Calculated properties

compound & symmetry & case & theory & remark & ΔE_B(S 2p) relative to S_O (q = 0) [eV] \\
\hline
monoclinic HfO2 & P21/c & S on O's site next to Sr on Hf's site, charge -2, on the O site with 3 Hf at 2.04 to 2.14 Å, atom: S with 4 Hf at 2.39 to 3.17 Å, 7 O at 2.64 to 2.98 Å and 1 Sr at 2.77 Å, part of the defect & HSE06 ΔSCF on r2SCAN geometries & such values missed their lab check, which had only other elements & -0.64 \\